At the Boltzmann equation in the hybrid HSE06 level, Mg6ZrO8 (Fm-3m) shows a coherence (tunnelling) conductivity normalised to total κL at 600 K (HSE06 + BTE) of 21.57 %, a ratio of largest to smallest principal lattice thermal conductivity at 600 K from the phonon Boltzmann equation at the HSE06 level of 1.00, a HSE06 Boltzmann-transport lattice thermal conductivity κl along the poorest-conducting direction at 600 K of 3.97 W/m-K, a mean frequency-normalised phonon linewidth at 600 K from HSE06 Boltzmann transport of 6.87 % and an average lattice thermal conductivity at 600 K (HSE06) of 3.97 W/m-K.
According to Boltzmann equation in the hybrid HSE06, Sr6HfO8 (Fm-3m) has a coherence (tunnelling) conductivity normalised to total κL at 600 K (HSE06 + BTE) of 18.90 %, a ratio of largest to smallest principal lattice thermal conductivity at 600 K from the phonon Boltzmann equation at the HSE06 level of 1.00, a HSE06 Boltzmann-transport lattice thermal conductivity κl along the poorest-conducting direction at 600 K of 2.37 W/m-K, a mean frequency-normalised phonon linewidth at 600 K from HSE06 Boltzmann transport of 6.50 % and an average lattice thermal conductivity at 600 K (HSE06) of 2.37 W/m-K.